C2H6 on hydroxylated monoclinic HfO2(-111) with 2.3 terminal and 2.3 bridging OH per nm², coverage 0.76 per nm², intact | r²SCAN+rVV10 | shortest H-Hf bond length between adsorbate and surface 2.58 angstrom | largest adsorption-induced change in C-H bond length 0.006 angstrom | largest change in d(C–C) from the free to the adsorbed molecule -0.001 angstrom